DFT results

Calculations on a Ga atom (bonded to 4 O and 1 H; to 4 O without the defect; 1.88 Å from the defect) at interstitial H (charge -1; as H on metal; nearest metals In at 1.8 Å, Ga at 1.9 Å, Ga at 2.5 Å, Ga at 2.8 Å and In at 3.8 Å) in a-InGaZnO4 model prepared by cooling at 3 K/ps with r2SCAN (remark: such values missed their lab check; a learned potential made the glass; usually not the lowest form at this charge; includes a lasting rearrangement of the glass) yield a ⁷¹Ga C_Q of 4.4 MHz and a quadrupolar asymmetry of 0.47.